First-principles data

compound; space group; system; method; result
RuAl2 intermetallic; P4/mmm, No. 123; -; GGA-PBEsol; "a-axis lattice constant 4.181 Å; unit-cell edge length c 2.839 Å"
As2Se3; -; neutral As vacancy in a sheet, 30-atom cell, As-rich; GGA-PBEsol; defect formation energy 1.28 eV